Task: estimate the RPBE at r²SCAN's lattice result for H_i in alpha-quartz GeO2 (P3121) (charge +1, C1 symmetry, local vibrational mode: the highest of 3, mainly a stretch of O-H) (remark: rough, as the stretch pulls hard on its neighbours).
Answer: harmonic wavenumber 3216 cm-1

Task: estimate the r²SCAN+rVV10 on rev-vdW-DF2 geometries result for an ordered monolayer of the carboxylic acid C7H5F9O2 (R-COOH → RCOO* + ½ H2, R = 1H,1H,2H,2H-perfluorohexyl) on clean Co(0001) single-crystal surface (surface density 3.17 molecules per nm², 1 in each cell) (remark: not checked against measurements; uncertain by about 0.2 μB).
Answer: change in the ferromagnetic slab's spin moment on coating 0.5 μB per molecule